DFT results

- CrCoPt$_2$ intermetallic [I4/mmm]: DFT (r2SCAN) mean Bader basin volume (Cr) 9.5 Å³, mean Bader basin volume (Co) 10.6 Å³, mean Bader basin volume (Pt) 17.6 Å³